DFT results

LDA predicts that ZrSnSiGeO$_{8}$ (space group I-4m2) has an excess enthalpy over a mechanical mixture of I-4m2 Sn$_{2}$SiGeO$_{8}$ and I-4m2 Zr$_{2}$SiGeO$_{8}$ of -2.458 meV per atom.